When a surface Hf atom (bonded to 6 O, and to N of the adsorbate; 1.3 Å below the adsorbate-free surface's top heavy atom) beside intact adsorbed pyridine on bare m-HfO₂(1̄11) surface (surface coverage 0.76 nm⁻²) is calculated with r2SCAN+rVV10, the shortest bond length Hf-O is 2.07 Å, the longest bond length Hf-O is 2.21 Å and the bond length Hf-N (to the adsorbate) is 2.37 Å.